Simulation summary

an adatom of Ca on free-standing monolayer 2H-WS2 was studied in dielectric-dependent range-separated hybrid r2SCAN, where its stable defect charge q (EF = midgap) equals 1 e, its most positive thermodynamically stable charge equals 2 e and its lowest accessible stable charge state q equals 0.00 e.
Within DFT-r2SCAN, an O atom (bonded to 1 In, 1 Ga and 1 Zn; 3.23 Å from the defect) at interstitial H (charge +1; as a hydroxyl; nearest metals Ga at 2.5 Å, Ga at 2.5 Å, Zn at 2.6 Å, In at 2.7 Å and In at 2.7 Å) in non-crystalline In–Ga–Zn oxide with [In]:[Ga]:[Zn] = 2:1:2 (remark: such values missed their lab check; a learned potential made the glass; includes a lasting rearrangement of the glass) is found to have a C_Q (e²qQ/h) of ¹⁷O of 5.22 MHz and an asymmetry parameter of the nuclear quadrupole interaction of 0.77.
Within r2SCAN+rVV10, the etch step (*O)2SiF2 + HF(g) → (*O)SiF3 + *OH (HF breaking the Si-O back bond; once the site has reacted with 2 HF) on bare α-quartz SiO2(0001) reconstructed into surface Si–O–Si bridges (1.44 nm² cell) is found to have a Si-F distance at the transition state (a bond that the reaction forms) of 1.87 Å, a O-H distance at the transition state (a bond that the reaction forms) of 1.23 Å, a scissile F–H bond length in the transition structure of 1.14 angstrom, a scissile Si–O bond length in the transition structure of 1.81 angstrom and a lower bound for the imaginary wavenumber at the transition state of 651 cm⁻¹.
A magnesium-on-molybdenum substitution (MgMo) in 2H-MoTe2 (space group P6_3/mmc) was studied in r2SCAN+rVV10, where its magnesium Bader net charge at a total defect charge of +1 equals 1.62 e and its magnesium Bader net charge at a total defect charge of -2 equals 1.63 e.
Sn(C2O4)(OH)2(H2O)2 + C2H2O4 = Sn(C2O4)2(H2O)2 + 2 H2O (aqueous) (ligand, in any protonation state: oxalate) was studied in ωB97M-V/SMD//B3LYP-D4 with no outer waters (remark: not checked against measurements, and ωB97M-V/SMD's mean absolute error on binding constants is 9.3 log units), where its decimal logarithm of the equilibrium constant K at 25 °C equals 2.0 and its standard molar Gibbs energy of reaction at 25 °C equals -11.3 kJ mol⁻¹.
the aqueous cleavage of the Si-O bond of SiF3-OAl(OH)3⁻ (a cluster model of a silicate of Al) by water (helped by H3PO4) (3 further explicit waters, etchant at 1 mol/L, associative path) was studied in ωB97M-V/SMD//B3LYP-D4 (remark: this method missed its lab check; the change with temperature is unreliable; the vibrations don't confirm a saddle; the metal has fewer neighbors than in many solids, so may react far more easily than its film; the metal may hold too few waters; forms with a further bridge, which can be much lower, were left out), where its Gibbs energy of activation at 80 °C taken as the largest increase from the reactants or any preceding minimum equals 47.2 kJ mol⁻¹, its log10 of the reaction rate per bond in 1/s from the Eyring equation at 80 °C with 1 M etchant equals 5.9, its Gibbs energy of activation at 160 °C taken as the largest increase from the reactants or any preceding minimum equals 68.6 kJ mol⁻¹ and its log10 of the reaction rate per bond in 1/s from the Eyring equation at 160 °C with 1 M etchant equals 4.7.
Within harmonic transition-state theory on rev-vdW-DF2, the reaction SiH3N(CH3)2* → N(CH3)2* + SiH3* on Si-terminated tetragonal WSi2(112) precovered with 4.8 CH3 per nm² (1.24 nm² cell) (remark: this method missed its lab check on clean surfaces' barriers; the layer rearranges into a higher form than its reference, and a lower one may exist; may be too fast, as any rise to the separated fragments isn't counted) is found to have a log10 of the forward rate coefficient in s⁻¹ at 200 °C of -0.9, a log10 of the forward rate coefficient in s⁻¹ at 300 °C of 1.0, a log10 of the forward rate coefficient in s⁻¹ at 400 °C of 2.4 and a log10 of the reactive sticking probability at 300 °C, assuming no blocking by the layer of -13.2.
Within TASK on r2SCAN+rVV10 geometries, an orthorhombic (Pca2_1) HfO2(001) ferroelectric capacitor with Ti-terminated TiN(111) electrodes at zero bias (8 cation planes thick, rock-salt TiN strained to fit the film, abrupt single-domain model, polarization counted from cubic fluorite, with 1/2 F added for each outermost cation at its top interface, polarized toward the top interface) (remark: not checked against measurements) is found to have an out-of-plane E-field in the film (negative if depolarizing) of -2.0 MV/cm.
The reaction AsH2C(CH3)3(g) → AsHC(CH3)3* + H* (dissociative adsorption; AsHC(CH3)3 goes to the Ga atom and H to the Sb atom) at two bonded surface atoms (bare Ga and bare Sb) on clean GaSb(110) (1.58 nm² cell) was studied in r2SCAN+rVV10, where its transition-state interatomic distance of the As–Ga bond made in the reaction equals 2.48 angstrom, its transition-state interatomic distance of the H–Sb bond made in the reaction equals 1.91 angstrom, its d(As–H) at the TS (bond cleaved) equals 1.96 angstrom and its lower bound on ν‡ (imaginary mode, absolute value) equals 597 cm⁻¹.
Within DFT-HSE06, a bismuth-on-zinc substitution (BiZn) in ordered Mg0.25Zn0.75Se (space group P-43m) (an ordered alloy) (remark: a lower state may be missing) is found to have a ZPL position for hole capture by a center of charge 0 of 2.17 eV, a dFC (hole capture, initial charge state 0) of 0.81 eV, an average phonon energy ⟨ħω⟩ for hole trapping at a defect of charge 0 of 15 meV, a Huang–Rhys factor S (lower bound, hole capture, q = 0) of 53.3, a classical energy barrier for hole capture by multiphonon emission at charge 0 of 0.57 eV and a PL peak position for radiative hole capture by the 0 charge state of 1.36 eV.
the reaction AlH(CH3)2* → AlH(CH3)* + CH3* on Al-terminated Al3Ti(110) precovered with 3.6 CH3CH(CH3)O per nm² (1.4 nm² cell) was studied in optB88-vdW//rev-vdW-DF2 (remark: the same calculation in rev-vdW-DF2 missed its lab check on clean surfaces' barriers; the layer rearranges into a higher form than its reference, and a lower one may exist; only an estimate, as no saddle converged), where its activation energy of the reverse reaction from the separately adsorbed products equals 0.79 eV and its TS energy vs. gas-phase reactant equals -0.92 eV.
a single adatom of Ru on Ta(110) with one quarter of its top-layer sites taken by Ge was studied in r2SCAN+rVV10 (remark: not checked against measurements; probably depends on the cell's size; the clean slab's structure differs between functionals; the added element's arrangement is assumed), where its hopping diffusion barrier E_hop along the lowest-barrier direction equals 1.206 eV.
The band of the O-H stretch of OH bonded to two Hf (4 modes per cell) on hydroxylated monoclinic HfO2(001), with 7.6 bridging OH per nm² (1.1 nm² cell) was studied in r2SCAN+rVV10 (remark: such values missed their lab check in r2SCAN+rVV10), where its mean harmonic wavenumber weighted by IR intensity equals 3819 cm⁻¹, its 0→1 transition wavenumber (Morse oscillator estimate) equals 3633 cm⁻¹ and its harmonic wavenumber with deuterium substituted for hydrogen equals 2780 cm⁻¹.
Within DFT-HSE06, sodium on a lattice site (NaGe) in Ge (charge -3, Na relaxed off the site, like an interstitial beside a vacancy) (remark: from a small supercell, whose images affect the defect strongly) is found to have an interatomic distance between Na and the closest of the germanium atoms neighboring it or its unrelaxed position of 2.76 angstrom, a Na–Ge distance for the 2nd nearest Ge atom among the neighbors of Na and of its initial site of 2.76 angstrom, an interatomic distance between Na and the 3rd through 4th nearest of the germanium atoms neighboring it or its unrelaxed position of 2.77 angstrom, a Na–Ge distance (5th to 6th nearest Ge among the neighbors of Na and of its initial site) of 3.20 angstrom and a d(Na–Ge) for the 7th closest Ge atom among the neighbours of Na and of its initial site of 3.23 angstrom.
Pt(111): cyclo[C(CH2O)CHCHCHCH]* → cyclo[C(CH2)CHCHCHCH]* + O* was studied in harmonic transition-state theory on RPBE//rev-vdW-DF2, where its log10 of the forward rate coefficient in s⁻¹ at 200 °C equals 3.5, its log10 of the forward rate coefficient in s⁻¹ at 300 °C equals 5.3, its log10 of the forward rate coefficient in s⁻¹ at 400 °C equals 6.5 and its log10 of the reverse rate constant in s⁻¹ at 300 °C, per site at unit coverages equals 2.2.
A Cl atom (in Cl4Mo; bonded to Mo, and to 2 Ti of the surface) of the adsorbed product of the step MoCl5 → MoCl4* + Cl* on Ti(0001) (clean surface) (coverage 0.84 per nm²) was studied in r2SCAN on r2SCAN+rVV10 geometries (remark: the product may have lower forms), where its Bader effective charge of chlorine in the ground state equals -0.73 e, its q_Bader(Cl) with the core hole (hole charge included) equals -0.14 e and its Bader electron gain ΔN of the adsorbate in response to core ionization (overestimates the transferred charge) equals 0.59.
Ag migration by the interstitial mechanism in ZrC (space group Fm-3m) was studied in optB86b-vdW on r2SCAN geometries (remark: not checked against measurements), where its migration energy for three-dimensional diffusion equals 2.66 eV, its transition-state solution energy of Ag, highest saddle, vs. elemental bulk Ag equals 9.79 eV, its relative energy of the true interstitial configuration, referenced to the most stable configuration with the atom on a host site equals 1.80 eV and its Em for the direct interstitial mechanism, solute never residing on a host site equals 0.86 eV.
The reaction Zr-O + H2 → Zr-H + H-O of one molecule with one Zr-O bond in amorphous Zr2Al2O7 (at one 2.23 Å bond picked for a low transition state, with the attacked Zr bonded to 7 O, and the leaving O to 3 Zr at angles of 87° and 146° to the bond) was studied in PBE0-D3(BJ) on r2SCAN+rVV10 geometries (remark: not checked against measurements; a learned potential made the glass; other bonds change too; the search is unsure in glasses with a metal), where its initial-state energy (molecule next to the bond) referenced to the free gas and the bare glass equals 0.53 eV.
Within r2SCAN ΔSCF on r2SCAN+rVV10 geometries, a surface Mo atom (bonded to 10 Mo, and to Br and Ti of the adsorbate; 0.1 Å above the adsorbate-free surface's top heavy atom; one of 2 alike) beside intact adsorbed TiBr4 on bare Mo(110) (coverage 0.89 per nm²) (remark: its lab check passed, but had no case like this; partly dissociated, with a bond stretched by over 18%; at best metastable, as a reacted form is lower) is found to have a Mo 3d5/2 binding energy (referenced to the Fermi level, calibrated to one measured line) of 227.80 eV, a binding energy offset of the molybdenum 3d5/2 photoemission peak from the substrate's own peak of -0.09 eV, a Mo 3d5/2 XPS shift due to initial-state effects, measured from the substrate's own peak of 0.05 eV and a Mo 3d5/2 final-state shift vs. the substrate line of -0.14 eV.
Within HSE06 (partly with r2SCAN force constants) + T-matrix and Boltzmann transport, interstitial Al in 4H-SiC (space group P63mc) (4H polytype, charge +1, no free-carrier scattering, 1e20 defects/cm³, 300 K, relaxation-time approximation) (remark: the same calculation in r2SCAN missed its lab check on dopants that give free carriers; the defect's scattering is probably a little low; from a small supercell, whose images affect the defect strongly) is found to have a frequency up to which the spectral thermal conductivity integrates to 50% of κ_lat of 2.6 THz and a phonon mean free path Λ corresponding to a normalized cumulative thermal conductivity of 50% of 1800 nm.
One impact of a neutral 50 eV Ar atom on bare TiN(100) slab (incident at 30° from the normal, on a line that passes 0.06 Å from N at the top and 1.98 Å from Ti 0.2 Å below the top, slab at 0 K, depths below the host's highest atom, negative above it) was studied in r2SCAN molecular dynamics (remark: one trajectory, not a mean), where its increase in potential energy at t = 262.2 fs equals 17.31 eV and its increase in potential energy at t = 428.2 fs equals 12.24 eV.
The fluorine–manganese complex (FN–MnGa) in GaN (charge +2, spin 2, about Cs symmetry, nucleus: Ga with 4 N at 1.94 to 1.97 Å, 3.3 Å from the atom with the most spin) was studied in PBEsol on HSE06 geometries (remark: the isotropic part lacks core polarization), where its ⁶⁹Ga isotropic hyperfine coupling equals 19.5 MHz and its ⁶⁹Ga anisotropic hyperfine parameter b (A∥ = a + 2b) equals 1.35 MHz.
Within RPBE on rescaled r2SCAN geometries, an isolated 1.3 nm thick (0001) slab of TaN (space group P-6m2) (9 atomic layers, both faces Ta-terminated, with 6.7 N atoms/nm² adsorbed in an ordered layer on the top face, 300 K, current along [11-20]) (remark: not checked against measurements; a slightly lower magnetic state may exist) is found to have a Sharvin conductance per width GSh/W at a Fermi-level offset of -0.2 eV of 8.75 G₀/nm, a Sharvin conductance per width GSh/W at a Fermi-level offset of -0.1 eV of 8.56 G₀/nm, a Sharvin conductance per width GSh/W at a Fermi-level offset of +0.1 eV of 6.80 G₀/nm and a Sharvin conductance per width GSh/W at a Fermi-level offset of +0.2 eV of 6.29 G₀/nm.
electron-impact ion-pair formation from gas-phase AsH2(NiPr2) yielding AsH2⁻ and rearranged NiPr2⁺ was studied in ωB97M-V//ωB97X-D3(BJ) (remark: not checked against measurements), where its thermodynamic threshold energy at 0 K equals 5.56 eV.